Formula; Symmetry; System; Theory; Remark; Result
LuHOSe; P2_1/m; -; MACE-MPA-0+D3(BJ) (machine-learned potential); -; bulk elastic modulus 65 GPa
AuPS2; Pm; -; r²SCAN+D3(BJ); -; formation enthalpy -0.2 eV/atom
CaBe2Ge2-type ThCo2P2; -; -; r²SCAN; -; magnetization M 0.1 μB/atom
TiMo3Ga2C2; P3m1; neutral gallium-on-molybdenum antisite defect (site 3 of 3), 32-atom cell, from the pure elements; PBEsol; -; energy of formation 2.5 eV
CdZn4S4Se; I-4m2; (100) face, 3.9 Å film; PBEsol; -; VBM depth below vacuum 5.8 eV
LaZn2GaAl; Imm2; (010) surface, 10.5 Å film; r²SCAN; -; "average nearest-neighbour interatomic distance 2.675 Å; z_max − z_min of the slab's atomic positions 8.692 Å; shortest interatomic distance d_min 2.490 Å"
SrMg2As2; P-3m1; (10-11) face, 16.9 Å film; HSE06; -; computed E_gap 2.0 eV
CaMnF6; C2/m; (100) surface, 3.9 Å film; HSEsol; -; computed E_gap 4.5 eV
CdS; R3m; neutral Cd vacancy (site 2 of 3), 24-atom cell, S-rich; MACE-MPA-0 (machine-learned potential); -; energy of formation 1.8 eV
Hf4NbMoC2N4; P1; -; r²SCAN+SOC; doubtful: it includes the strain energy of another functional's geometry; excess enthalpy over a mechanical mixture of Amm2 Hf4NbMoN6 and Amm2 Hf4NbMoC6 -9.388 meV per atom
BaSn5Te6; C2/m; -; rev-vdW-DF2; doubtful: it includes the strain energy of another functional's geometry; formation enthalpy -0.5 eV/atom
CoNi3; R-3m; (11-20) surface, 3.7 Å film; HSE06; -; computed E_gap 0.0 eV
As2Se3; C2/m; Mn substituting for As (6-fold site), 1 in 12; LDA; -; "total spin magnetic moment of the cell 4 Bohr magnetons; largest local magnetic moment (spin contribution) 3.561 Bohr magnetons"
Ba2MnSi3; Fmmm; -; r²SCAN+rVV10; -; "DOS near EF (about ±0.4 eV) 0.454 states/eV per atom; near-EF spin polarization -26.84 %; largest local magnetic moment (spin contribution) 4.012 Bohr magnetons"
Sc2AsTe; P6_3/mmc; -; HSEsol; -; DOS near EF (about ±0.4 eV) 0.392 states/eV per atom
Ba3UAgS6; R-3c; -; HLE16; -; largest local magnetic moment (spin contribution) 1.941 Bohr magnetons